Q: What does r2SCAN give for a sheet of K2O?
A: The min. optical phonon freq. at Γ (imag. as negative) is 132.4 1/cm.

Q: What does MACE-MPA-0 (machine-learned potential) give for Ag4Sn (space group R-3m, rhombohedral)?
A: The bulk elastic modulus is 62 GPa.

Task: estimate the LDA result for VCu (space group Pm-3m, cubic).
Answer: average DOS within approximately ±0.2 eV of the Fermi level 1.103 states/eV per atom and mean carrier speed at the Fermi energy 2.182 10⁵ m/s

Q: What does r2SCAN+D3(BJ) give for ScPt5Sb (space group P4/mmm)?
A: The average DOS within approximately ±0.2 eV of the Fermi level is 0.149 states/eV per atom.

Q: What does PET-OMat-S (machine-learned potential) give for V3MnGa2C2 (space group P-3m1) (P-3m1 order with 0% unlike pairs)?
A: The cell volume per atom is 11.8 Å³/atom.

Task: estimate the SevenNet-0 (machine-learned potential) result for NpS (space group Fm-3m) (+1.6% biaxial strain in the (001) plane) (remark: without LO-TO splitting).
Answer: highest phonon wavenumber at q = 0 (without LO–TO splitting) 214 1/cm

Task: estimate the HSE06 result for AgAlSe2O8 (space group C2/m) (at 2 GPa).
Answer: calculated minimum vertical band gap 4.084 eV

Q: What does r2SCAN give for Hf2Zr2N3 (space group R3m) (+1.6% uniaxial strain along [0001], other dimensions held)?
A: The calculated electronic band gap is 0.00 eV.

Q: What does r2SCAN give for Ti3Co5 (space group Cmmm, orthorhombic) (remark: doubtful: it includes the strain energy of another functional's geometry)?
A: The formation energy from the elements is -0.26 eV per atom.

Task: estimate the mBJ result for Al4Se4TeS (space group Pmm2) (-1.5% biaxial strain in the (100) plane).
Answer: hole conductivity effective mass (directional harmonic mean) 1.797 mₑ

Task: estimate the PET-MAD-S 1.6 (machine-learned potential) result for Ag7Cu (space group Cmmm, orthorhombic).
Answer: G_VRH 28.69 GPa, E_VRH 77.78 GPa, polycrystalline Poisson's ratio ν (Hill average) 0.355, polycrystalline longitudinal sound velocity 3.547 km s⁻¹, transverse wave speed c_T in a polycrystalline solid 1.680 km s⁻¹ and Debye temperature Θ_D from the average sound velocity 220.1 K

Q: What does r2SCAN give for LaCuOS (space group P4/nmm) (on the lattice of LaCuOSe)?
A: The total (electronic + ionic) dielectric constant is 34.1.

Q: What does LDA give for Sc2AsTe (space group R-3m, rhombohedral)?
A: The average DOS within approximately ±0.2 eV of the Fermi level is 0.446 states/eV per atom and the mean carrier speed at the Fermi energy is 4.869 10⁵ m/s.

Task: estimate the r2SCAN result for RuCo4NiGa2 (space group R-3m, rhombohedral).
Answer: net spin moment 1.00 Bohr magnetons per atom

Task: estimate the MACE-MPA-0 (machine-learned potential) result for Ca3Sc2HfO9 (space group P-3m1, trigonal) (remark: without LO-TO splitting).
Answer: highest phonon wavenumber at q = 0 (without LO–TO splitting) 770 1/cm

Q: What does r2SCAN give for Fe5Ge (space group Cmmm, orthorhombic)?
A: The net spin moment is 2.17 Bohr magnetons per atom.